Computed values

Compound, Symmetry, System, Functional, Remark, Result
Ag3GeSi2Y3, #157, -, hybrid DFT (HSE06), -, D(E) averaged from about 0.4 eV below to about 0.4 eV above EF 0.108 states/eV per atom
Cl6CrCsV, #149, -, DFT (r2SCAN), -, heat of formation -1.8 eV/atom
Co2La, #227, "Fe(Co), substitution level 1/16", DFT (PBEsol), doubtful, D(E) averaged from about 0.4 eV below to about 0.4 eV above EF 1.281 states/eV per atom; DOS spin polarization near EF -35.66 %; net magnetic moment of the simulation cell (spin only) 7.11 Bohr magnetons
HfNiCuIn, P-3m1, "Sc substituting for Hf, 1 in 8", DFT (PBEsol), -, ΔE_sub -0.3 eV